DFT results

formula & space group & case & functional & remark & result \\
\hline
amorphous In-Ga-Zn-O (In:Ga:Zn = 10:1:1) & - & O atom (bonded to 4 In at 2.12 to 2.56 Å), defect-free quenched configuration #3 & r2SCAN with semicore states & such values missed their lab check; a learned potential made the glass; the sign means little, as η is near 1 & ¹⁷O NMR quadrupolar coupling parameter C_Q -3.45 MHz \\
near-interface Al_Ga in an a-HfO$_2$/a-InGa$_3$Zn$_2$O$_8$ stack & - & 3.0 Å into the a-InGa$_3$Zn$_2$O$_8$ from interface 1 & HSE06 & one site in one model; shallow levels aren't counted & equilibrium charge state over the entire bandgap of amorphous InGa$_3$Zn$_2$O$_8$ 0.00 e \\
ruthenium aluminide & Pm$\bar{3}$m & vacancy-mediated migration of Ti, substitutional on the Al site, paired with an Al vacancy, chemical potentials limited by the elemental phases or spontaneous vacancy formation, competing compounds neglected & optB86b-vdW on r2SCAN geometries & the same calculation in r2SCAN missed its lab check; the vacancy wasn't relaxed in its final electronic state; diffusion in real samples may be far faster & E$_a$ for diffusion, equilibrium c$_v$, Ru-rich 5.71 eV; E$_a$ for diffusion, equilibrium c$_v$, Al-rich 6.97 eV \\
tantalum & Im$\bar{3}$m & diffusion of interstitial Cu & optB86b-vdW on r2SCAN geometries & not checked against measurements & dissolution energy of Cu at the rate-limiting saddle point (reference: bulk copper) 3.73 eV \\
gaseous Fe(CO)2(NO)2 & - & name: dicarbonyldinitrosyliron & ωB97M-V//ωB97X-D3(BJ) & not checked against measurements; spin-contaminated; not a one-electron transition, so may not be a spectrum's first strong band & vertical detachment energy (VDE) of the anion 2.50 eV \\
bare TiN(100) & - & reaction [C2H3O2]* + MoCp2H2 → H* + [C2H3O2]MoH(C5H5)2* (MoCp2H2 = bis(cyclopentadienyl)dihydridomolybdenum) at a full inhibitor layer of acetic acid (bound by AcOH → C2H3O2* + ½ H2; 5.6 per nm²), less one molecule per cell,, 1.78 nm² cell, gas at 10 Pa & transition-state theory on r2SCAN+rVV10 & not checked against measurements; from a constrained structure, not a true saddle; the constraint may raise the top; with estimated vibrations & k$_B$ T² d ln k/dT for the reaction from the adsorbed state at 250 °C 3.54 eV; base-10 logarithm of the Arrhenius A factor for reaction from the adsorbed precursor state in s⁻¹ at 250 °C 12.3; log10 of the first-order rate constant for reaction of the adsorbed species, in s⁻¹, at 250 °C -21.8; log10 of the one-way (forward) rate per site in s⁻¹ at 250 °C, with no reverse reaction -24.2 \\
a-Ga$_2$O$_3$ & - & H atom (of a hydroxyl; nearest O at 0.968 and 2.74 Å; its O has Ga at 1.94 Å (which has 5 O), Ga at 1.97 Å (5 O)) at interstitial H (charge +1; as a hydroxyl; nearest metals Ga at 2.4 Å, Ga at 2.5 Å, Ga at 3.0 Å, Ga at 3.3 Å and Ga at 3.4 Å) & HSE06 on r2SCAN geometries & such values missed their lab check, which had only other elements; a learned potential made the glass & ²H NMR quadrupolar coupling parameter C_Q 0.293 MHz; η$_Q$ 0.09 \\
H$_2$O adsorbate on a bare β-Si$_3$N$_4$(0001) slab & - & non-dissociative adsorption, θ = 0.67 nm⁻² & ωB97M-V//r2SCAN+rVV10 & not checked against measurements; the search probably missed a loosely bound state; the surface is metastable, as it has a lower form; at best metastable, as a reacted form is lower in r2SCAN+rVV10 & adsorption energy, defined as E(adsorbate/surface) − E(surface) − E(free adsorbate) 1.09 eV \\